Calculations on antipolar orthorhombic (Pbca) ZrO2 with Ce on 6.25% of the cation sites, with the dopants filling adjacent cation planes in turn, normal to the polar phase's c axis (stress-free, Zr30Ce2O64 cell) with PBEsol (remark: not checked against measurements) yield a total energy difference with respect to the polar Pca2_1 polymorph of -8.5 meV per formula unit. Calculations on monoclinic ZrO$_2$ (P21/c) alloyed with Ca and Mo at 3.12% and 3.12% of the metal sites, respectively (stress-free, one quasi-random Zr30CaMoO64 cell) with r²SCAN+rVV10 (remark: not checked against measurements) yield a total energy difference with respect to the polar Pca2_1 polymorph of -28.8 meV per formula unit. With LDA, we obtain for P42/nmc tetragonal HfO$_2$, Yb on 12.5% of cation sites, compensating O vacancies on 3.12% of O sites (stress-free, one quasi-random Hf28Yb4O62 cell) (remark: the same calculation in r2SCAN+rVV10 missed its lab check; the tetragonal cell is distorted, and is tetragonal only on average) a total energy difference with respect to the polar Pca2_1 polymorph of -20.7 meV per formula unit. With LDA, we obtain for N-substituted m-phase HfO$_2$ (P21/c) with an anion-site N fraction of 6.25% and a compensating O-vacancy fraction of 3.12% (stress-free, Hf32O58N4 cell) (remark: not checked against measurements) a total energy difference with respect to the polar Pca2_1 polymorph of -57.4 meV per formula unit.